{"compound": "gas-phase reaction TiBr4 → TiBr3 + Br", "method": "a collision-limit estimate on ωB97M-V//PBE0-D3(BJ)", "remark": "not checked against measurements; unsure, as CCSD(T) disagrees", "upper limit of log10 k∞ (k∞ in s⁻¹) at 200 °C": -12.4, "upper limit of log10 k∞ (k∞ in s⁻¹) at 300 °C": -7.2, "upper limit of log10 k∞ (k∞ in s⁻¹) at 400 °C": -3.5}
{"compound": "gas-phase reaction P(OH)2 → P(OH) + OH", "method": "a collision-limit estimate on ωB97M-V//PBE0-D3(BJ)", "remark": "not checked against measurements", "upper limit of log10 k∞ (k∞ in s⁻¹) at 200 °C": -27.6, "upper limit of log10 k∞ (k∞ in s⁻¹) at 300 °C": -19.9, "upper limit of log10 k∞ (k∞ in s⁻¹) at 400 °C": -14.4}
{"compound": "gas-phase reaction [Hf(SiH3)4]2 → 2 Hf(SiH3)4", "method": "a collision-limit estimate on ωB97M(2)//PBE0-D3(BJ)", "remark": "not checked against measurements", "upper limit of log10 k∞ (k∞ in s⁻¹) at 200 °C": -31.2, "upper limit of log10 k∞ (k∞ in s⁻¹) at 300 °C": -21.3, "upper limit of log10 k∞ (k∞ in s⁻¹) at 400 °C": -14.4}
{"compound": "gas-phase reaction CuF2 → CuF + F", "method": "a collision-limit estimate on ωB97M(2)//PBE0-D3(BJ)", "remark": "not checked against measurements", "upper limit of log10 k∞ (k∞ in s⁻¹) at 200 °C": -20.0, "upper limit of log10 k∞ (k∞ in s⁻¹) at 300 °C": -13.6, "upper limit of log10 k∞ (k∞ in s⁻¹) at 400 °C": -9.1}
{"compound": "gas-phase reaction ZrCl3I → ZrCl2I + Cl", "method": "a collision-limit estimate on CCSD(T)//PBE0-D3(BJ)", "remark": "not checked against measurements", "upper limit of log10 k∞ (k∞ in s⁻¹) at 200 °C": -34.5, "upper limit of log10 k∞ (k∞ in s⁻¹) at 300 °C": -25.5, "upper limit of log10 k∞ (k∞ in s⁻¹) at 400 °C": -19.1}
{"compound": "gas-phase reaction PCl2(OMe) → PCl2 + OMe", "method": "a collision-limit estimate on PBE0-D3(BJ)", "remark": "not checked against measurements", "upper limit of log10 k∞ (k∞ in s⁻¹) at 200 °C": -18.7, "upper limit of log10 k∞ (k∞ in s⁻¹) at 300 °C": -12.1, "upper limit of log10 k∞ (k∞ in s⁻¹) at 400 °C": -7.5}
{"compound": "gas-phase reaction WF5(hmds) → WF5 + hmds", "system": "hmds: bis(trimethylsilyl)amido", "method": "a collision-limit estimate on r2SCAN-D4//PBE0-D3(BJ)", "remark": "not checked against measurements", "upper limit of log10 k∞ (k∞ in s⁻¹) at 200 °C": -17.4, "upper limit of log10 k∞ (k∞ in s⁻¹) at 300 °C": -10.5, "upper limit of log10 k∞ (k∞ in s⁻¹) at 400 °C": -5.7}
{"compound": "gas-phase reaction IrBr → Ir + Br", "method": "a collision-limit estimate on ωB97M-V//PBE0-D3(BJ)", "remark": "not checked against measurements; spin-orbit coupling is treated only roughly", "upper limit of log10 k∞ (k∞ in s⁻¹) at 200 °C": -16.7, "upper limit of log10 k∞ (k∞ in s⁻¹) at 300 °C": -11.2, "upper limit of log10 k∞ (k∞ in s⁻¹) at 400 °C": -7.3}
{"compound": "the gas-phase reaction Zn(GeH3)Cl → ZnCl + GeH3", "method": "a collision-limit estimate on r2SCAN-D4//PBE0-D3(BJ)", "remark": "not checked against measurements", "upper limit of log10 k∞ (k∞ in s⁻¹) at 200 °C": -12.9, "upper limit of log10 k∞ (k∞ in s⁻¹) at 300 °C": -7.6, "upper limit of log10 k∞ (k∞ in s⁻¹) at 400 °C": -3.8}
{"compound": "gas-phase reaction WO(OiPr)4 → WO(OiPr)3 + OiPr", "method": "a collision-limit estimate on ωB97M-V//PBE0-D3(BJ)", "remark": "not checked against measurements", "upper limit of log10 k∞ (k∞ in s⁻¹) at 200 °C": -19.1, "upper limit of log10 k∞ (k∞ in s⁻¹) at 300 °C": -12.0, "upper limit of log10 k∞ (k∞ in s⁻¹) at 400 °C": -7.1}
{"compound": "gas-phase reaction ReO3Br → ReO3 + Br", "method": "a collision-limit estimate on PBE0-D3(BJ)", "remark": "not checked against measurements", "upper limit of log10 k∞ (k∞ in s⁻¹) at 200 °C": -21.3, "upper limit of log10 k∞ (k∞ in s⁻¹) at 300 °C": -14.7, "upper limit of log10 k∞ (k∞ in s⁻¹) at 400 °C": -10.0}
{"compound": "gas-phase reaction GeH3(OMe) → GeH3 + OMe", "method": "a collision-limit estimate on ωB97M(2)//PBE0-D3(BJ)", "remark": "not checked against measurements", "upper limit of log10 k∞ (k∞ in s⁻¹) at 200 °C": -22.4, "upper limit of log10 k∞ (k∞ in s⁻¹) at 300 °C": -15.4, "upper limit of log10 k∞ (k∞ in s⁻¹) at 400 °C": -10.4}
{"compound": "the gas-phase reaction AuCl(C2H4) → AuCl + C2H4", "method": "a collision-limit estimate on CCSD(T)//PBE0-D3(BJ)", "remark": "not checked against measurements", "upper limit of log10 k∞ (k∞ in s⁻¹) at 200 °C": -4.0, "upper limit of log10 k∞ (k∞ in s⁻¹) at 300 °C": -0.3, "upper limit of log10 k∞ (k∞ in s⁻¹) at 400 °C": 2.4}
{"compound": "gas-phase reaction PH2(OH) → PH2 + OH", "method": "a collision-limit estimate on ωB97M-V//PBE0-D3(BJ)", "remark": "not checked against measurements", "upper limit of log10 k∞ (k∞ in s⁻¹) at 200 °C": -23.8, "upper limit of log10 k∞ (k∞ in s⁻¹) at 300 °C": -16.6, "upper limit of log10 k∞ (k∞ in s⁻¹) at 400 °C": -11.5}
{"compound": "gas-phase reaction AsEt → As + Et", "method": "a collision-limit estimate on PBE0-D3(BJ)", "remark": "not checked against measurements", "upper limit of log10 k∞ (k∞ in s⁻¹) at 200 °C": -7.8, "upper limit of log10 k∞ (k∞ in s⁻¹) at 300 °C": -3.6, "upper limit of log10 k∞ (k∞ in s⁻¹) at 400 °C": -0.6}
{"compound": "gas-phase reaction AlH2(OH) → AlH2 + OH", "method": "a collision-limit estimate on ωB97M(2)//PBE0-D3(BJ)", "remark": "not checked against measurements", "upper limit of log10 k∞ (k∞ in s⁻¹) at 200 °C": -42.6, "upper limit of log10 k∞ (k∞ in s⁻¹) at 300 °C": -32.1, "upper limit of log10 k∞ (k∞ in s⁻¹) at 400 °C": -24.8}